Calculated properties

PBE gives a (001) slab of GaHg (P2_13) (thickness t = 8.6 Å) (remark: doubtful) a density of electronic states g(E) within roughly 0.2 eV on either side of the Fermi level of 0.277 states/eV per atom. LDA predicts that a (10-10) film of Fe2Ni (about 10 Å thick ({211} on the underlying cubic axes), with Mn for the outermost Fe) has a density of electronic states g(E) within roughly 0.2 eV on either side of the Fermi level of 1.357 states/eV per atom, a degree of spin polarisation around EF of -44.77 % and a maximum local spin moment of 3.485 μ_B. LDA gives BaTl2 (P63/mmc) (remark: doubtful) a density of electronic states g(E) within roughly 0.2 eV on either side of the Fermi level of 0.184 states/eV per atom. revPBE predicts that a (111) slab of L12 LaPb3 (Pm-3m) (thickness t = 11.5 Å) (remark: doubtful) has a density of electronic states g(E) within roughly 0.2 eV on either side of the Fermi level of 0.798 states/eV per atom.